Calculated properties

Compound  Space group  System  Method  Result
tetragonal AgIn8  No. 139  -  DFT (r2SCAN)  lattice constant a 9.917 Å; lattice constant c 4.557 Å; density 7.606 g/cm3; average distance from each atom to its closest neighbor 3.200 Å; minimum interatomic distance 3.169 Å
rhombohedral MgZn2WO6  No. 146  copper at the zinc position (Cu_Zn) (3-fold site), 1 in 8  DFT (r2SCAN)  lattice constant a 5.157 Å; lattice constant c 13.83 Å; average of the 3 shortest interatomic distances from the doping site 1.975 Å; volumetric strain based on volume per atom -0.241 %